Calculated properties

- HfC (space group Fm-3m), La migration by the vacancy mechanism, on Hf's site, paired with a vacancy of Hf: RPBE on r2SCAN geometries (remark: the same calculation in r2SCAN missed its lab check; an upper bound; a lower path may be missing) extrinsic diffusion activation energy (fixed vacancy concentration) 2.38 eV
- 4H-CSi (space group P6$_3$mc), titanium atom occupying a silicon lattice site adjacent to a phosphorus atom occupying a carbon lattice site (Ti$_{Si}$–P$_{C}$), 4H polytype, charge 0, spin 1/2, on the quasi-cubic site of C and the quasi-cubic site of Si, about Cs symmetry, nucleus: P with 3 Si at 2.15 to 2.16 Å and 1 Ti at 2.36 Å, part of the defect, 2.36 Å from the atom with the most spin: hybrid DFT (HSE06) (remark: not fully relaxed; the isotropic part lacks core polarization) ³¹P principal hyperfine coupling constant (smallest in magnitude) -63.0 MHz, ³¹P A-tensor principal component of second-largest magnitude -65.0 MHz, ³¹P principal hyperfine coupling constant (largest in magnitude) -65.9 MHz
- a-In–Ga–Zn–O with cation ratio In:Ga:Zn = 2:1:3, Ga atom (bonded to 4 O; 2.76 Å from the defect) at interstitial H (charge +1; as a hydroxyl; nearest metals Zn at 2.6 Å, Ga at 2.8 Å, In at 2.8 Å, In at 2.8 Å and Ga at 2.9 Å): LAK on r2SCAN geometries (remark: such values missed their lab check; a learned potential made the glass; includes a lasting rearrangement of the glass) ⁷¹Ga quadrupolar coupling constant C_Q -12.9 MHz
- wurtzite GaN, manganese atom occupying a gallium lattice site adjacent to a cadmium atom occupying a gallium lattice site (Mn$_{Ga}$–Cd$_{Ga}$), charge -1, spin 2, about Cs symmetry, nucleus: Ga with 4 N at 1.95 Å, 3.18 Å from the atom with the most spin, mean of 2 alike: r2SCAN on HSE06 geometries site spin magnetisation (Voronoi-cell integration) 0.005 electrons
- IrO(cod)* → Ir(cod)* + O* on the Ir(100) surface, cod: 1,5-cyclooctadiene: harmonic transition-state theory on RPBE//rev-vdW-DF2 lg(k$_{fwd}$/s⁻¹) at 200 °C 9.4, lg(k$_{fwd}$/s⁻¹) at 300 °C 10.1, lg(k$_{fwd}$/s⁻¹) at 400 °C 10.6, log₁₀(k_−1/s⁻¹), reverse step, per site with θ = 1 for each reacting adsorbate, T = 300 °C 4.6
- CHOH(a) → COH(a) + H(a) on the Al-terminated (100) face of NiAl: r2SCAN+rVV10//rev-vdW-DF2 (remark: not checked against measurements) reaction energy for separately adsorbed reactants and products 0.46 eV
- a-WO$_3$, reaction W-O + HF → W-F + H-O of one molecule with one W-O bond, product structure from scission of a representative 1.94 Å bond in a 121° W–O–W bridge, target W originally bound to 6 O, departing O to 2 W: r2SCAN+rVV10 (remark: a learned potential made the glass; its cells are open ones, with large voids; the attacked bond doesn't fully break) partial charge of the attacked tungsten from Bader analysis 3.07 e, atoms-in-molecules (AIM) net charge of the leaving oxygen -1.20 e, QTAIM charge of the molecule's F atom -0.60 e, Bader charge of the transferred hydrogen 0.69 e
- α-cristobalite SiO$_2$(101) surface with 4.9 single silanol groups per nm², band of the rock of CH2 bonded to C and N (mixed with the C-C stretch of CH2 bonded to C and N; the 3rd highest in wavenumber of 4 such; one mode per cell) at the reacting site after the step O-H* + SiMe3(NC4H8) → O-SiMe2(NC4H8)* + CH4, simulation cell of 1.6 nm²: r2SCAN+rVV10 (remark: not checked against measurements; the product may have lower forms) infrared intensity I$_⊥$ (per cell, field perpendicular to the surface plane) 1.3 km/mol